Calculated properties

Task: estimate the DFT-PBEsol result for the (001) surface of monoclinic Mn5Co2 [C2/c, no. 15] (12.4 Å thick film) (remark: doubtful).
Answer: specific surface energy 3.63 J/m²

Task: estimate the DFT-PBEsol result for the (001) surface of orthorhombic ScIrAl2 [Cmcm, no. 63] (14.0 Å thick film).
Answer: specific surface energy 1.76 J/m²

Task: estimate the DFT (r2SCAN) result for the (110) surface of tetragonal CaZrIr2 [P4/mmm, no. 123] (6.8 Å thick film).
Answer: specific surface energy 1.67 J/m²

Task: estimate the r2SCAN+SOC result for the (110) surface of monoclinic Ti3MoN2 [C2/m, no. 12] (11.3 Å thick film).
Answer: specific surface energy 2.62 J/m²

Task: estimate the DFT-PBEsol result for the (010) surface of monoclinic Pb3Sn2S2Te3 [Cm, no. 8] (6.5 Å thick film).
Answer: specific surface energy 0.45 J/m²

Task: estimate the DFT-PBEsol result for the (101) surface of MgHf2Ir3 [P4/mmm] (15.0 Å film).
Answer: specific surface energy 2.51 J/m²

Q: What does WC give for the (100) surface of tetragonal CaRuCoSi2 [I-4m2, no. 119] (10.0 Å thick film) (remark: doubtful: it includes the strain energy of another functional's geometry)?
A: The specific surface energy is 2.16 J/m².

Q: What does DFT (r2SCAN) give for the (010) surface of monoclinic Y6Bi5Te [C2/m, no. 12] (13.2 Å thick film)?
A: The specific surface energy is 1.07 J/m².

Q: What does hybrid DFT (HSE06) give for the (101) surface of tetragonal TiNb2Ga4 [I4/mmm, no. 139] (4.2 Å thick film) (remark: doubtful: it includes the strain energy of another functional's geometry)?
A: The specific surface energy is 1.59 J/m².

Q: What does r2SCAN+SOC give for the (100) surface of monoclinic Pt3Pd7 [C2/m, no. 12] (20.6 Å thick film) (remark: doubtful: it includes the strain energy of another functional's geometry)?
A: The specific surface energy is 1.98 J/m².

Q: What does optB88-vdW give for the (100) surface of Pb3Sn2SSe4 [I4/mmm] (6.4 Å film) (remark: doubtful: it includes the strain energy of another functional's geometry)?
A: The specific surface energy is 0.63 J/m².

Task: estimate the PET-OMat-S (machine-learned potential) result for the (010) surface of monoclinic CaAgGe2 [P21/m, no. 11] (6.4 Å thick film).
Answer: specific surface energy 0.64 J/m²

Task: estimate the DFT (LDA) result for the (010) surface of monoclinic Cu2CdSiS3Se [Cm, no. 8] (11.6 Å thick film) (remark: doubtful: it includes the strain energy of another functional's geometry).
Answer: specific surface energy 0.83 J/m²

Q: What does r2SCAN+D3(BJ) give for the (10-11) surface of rhombohedral PtPd3Cu3 [R-3, no. 148] (11.0 Å thick film) (remark: doubtful: it includes the strain energy of another functional's geometry)?
A: The specific surface energy is 2.35 J/m².

Task: estimate the DFT (r2SCAN) result for the (001) surface of orthorhombic Pd6Au5Al [Immm, no. 71] (12.4 Å thick film).
Answer: specific surface energy 1.23 J/m²

Task: estimate the r2SCAN+rVV10 result for the (110) surface of tetragonal Ta2Nb2CrN5 [I4mm, no. 107] (8.6 Å thick film) (remark: not the ground state; doubtful: it includes the strain energy of another functional's geometry).
Answer: specific surface energy 1.77 J/m²

Q: What does DFT (r2SCAN) give for the (010) surface of CoPS [Pmn21] (13.1 Å film)?
A: The specific surface energy is 1.64 J/m².

Q: What does r2SCAN+SOC give for the (100) surface of tetragonal HfZrCN [I-4m2, no. 119] (11.5 Å thick film) (remark: doubtful: it includes the strain energy of another functional's geometry)?
A: The specific surface energy is 1.65 J/m².

Q: What does DFT (r2SCAN) give for the (100) surface of tetragonal Ni3Fe [P4/nmm, no. 129] (3.7 Å thick film)?
A: The specific surface energy is 2.46 J/m².

Task: estimate the DFT-PBEsol result for the (110) surface of tetragonal Y2IrIn [P4/mmm, no. 123] (9.7 Å thick film).
Answer: specific surface energy 1.12 J/m²

Task: estimate the r2SCAN+D3(BJ) result for the (100) surface of orthorhombic MgHg2Se3 [Imm2, no. 44] (10.8 Å thick film).
Answer: specific surface energy 0.42 J/m²

Task: estimate the DFT-PBEsol result for the (111) surface of cubic La6CSb2 [Fm-3m, no. 225] (5.8 Å thick film).
Answer: specific surface energy 0.73 J/m²

Q: What does r2SCAN+SOC give for the (110) surface of BaSr4Ca [P4/mmm] (13.3 Å film) (remark: doubtful: it includes the strain energy of another functional's geometry)?
A: The specific surface energy is 0.38 J/m².

Task: estimate the DFT (r2SCAN) result for the (10-10) surface of Pt3Pd [P63/mmc] (9.4 Å film).
Answer: specific surface energy 1.31 J/m²